First-principles data

r2SCAN+rVV10 run on CuRhF5 (C2/c, monoclinic) finished: stiffness matrix element C11 = 102 GPa, stiffness matrix element C12 = 17.1 GPa, stiffness matrix element C13 = 59.3 GPa, stiffness matrix element C22 = 29.3 GPa, stiffness matrix element C23 = 17.4 GPa, stiffness matrix element C33 = 116 GPa
r2SCAN shifted to the HSE06 gap + SOC run on RaSrF4 (I41/amd) finished: threshold energy for direct absorption of 1 per micrometer = 8.27 eV, calculated absorption onset energy minus bandgap = 0.33 eV, threshold energy for direct absorption of 10 per micrometer = 8.92 eV, α_dir(589 nm) = 0.00 per μm, ideal solar cell efficiency for a 0.5 μm thick absorber with direct absorption only = 0.0 %
r2SCAN+U run on InGeMoO6 (P42nm, tetragonal) finished: CBM effective mass = 2.40 m0
r2SCAN+rVV10 run on SnTe2 (I-42d) finished: CBM effective mass = 0.41 m0
r2SCAN+rVV10 run on C17H10F6N2NiOS2 (P-1, triclinic) finished: mean Bader effective charge QB of F = -0.68 e
r2SCAN+rVV10 run on Rb2AgSb (Cmcm, orthorhombic) finished: average volume per atom = 37 A^3/atom
r2SCAN+rVV10 run on In3Te (P4/mmm) finished: reflectance at a wavelength of 450 nm = 69 %, reflectance at a wavelength of 550 nm = 69 %, reflectance at a wavelength of 633 nm = 72 %, reflectance at a wavelength of 650 nm = 72 %
r2SCAN meta-GGA run on AgPdIrF6 (P42nm, tetragonal) finished: VB1–VB2 splitting in the spin channel of the VBM = 0.00 eV
r2SCAN meta-GGA run on LaGa2Al (Ama2) finished: maximum ρλ over the transport axes = 38.5 ×10⁻¹⁶ Ω m²
r2SCAN meta-GGA run on CaBiF5 (P21/c, monoclinic) finished: nearest-neighbour bond length d(Bi–F) = 2.16 Å, nearest-neighbour bond length d(Ca–F) = 2.27 Å
r2SCAN meta-GGA run on Ca2NiIr2 (Immm, orthorhombic) finished: density of states at the Fermi level with spin-orbit coupling = 0.48 per eV per atom, cohesive energy including spin-orbit coupling = 4.70 eV atom⁻¹
r2SCAN+rVV10 shifted to the HSE06 gap run on PdSnS3 (C2/m, monoclinic) finished: long-wavelength limit of the optical refractive index n∞ = 2.72, electronic dielectric constant = 7.41, n(589 nm) = 3.04, optical anisotropy Δn in the long-wavelength limit = 0.428, Δn(589 nm) = 0.534, threshold energy for direct absorption of 1 per micrometer = 2.43 eV